First-principles data

Crystal & System & Functional & Remark & Trap energy E_T − E_V for the +5/+4 transition, with respect to the ZnO valence band [eV] \\
\hline
O vacancy with added N near the interface of amorphous Al₂O₃ on ZnO(112̄0) & in the amorphous Al₂O₃, 0.5 Å away from interface 1 & hybrid DFT (HSE06) & one site in one model; a metastable level; the defect moves or rebonds away from this site; includes a wider rearrangement of the stack; this method missed its lab check & 1.01 \\